formula & space group & system & method & atomic magnetic moment of iridium [Bohr magnetons] & relaxation volume [Å³] & minimum Ir-Ti distance [Å] & minimum Ir-N distance [Å] \\
\hline
dititanium nitride & P4$_{2}$/mnm, #136 & Ir$_{i}$ defect & r2SCAN & 0 & 16.1 & 2.17 & 2.81 \\